First-principles data

compound  space group  case  theory  result
PtPdGeSi  Pm  uniaxial [100] strain of -3%, laterally clamped  LDA  D(E) averaged from about 0.2 eV below to about 0.2 eV above EF 0.243 states/eV per atom
Cs2SnGeBr3Cl3  Pmmm  +3% biaxial strain in (001), no Poisson relaxation  GGA-PBEsol  average in-plane stress (tensile positive) 1.676 GPa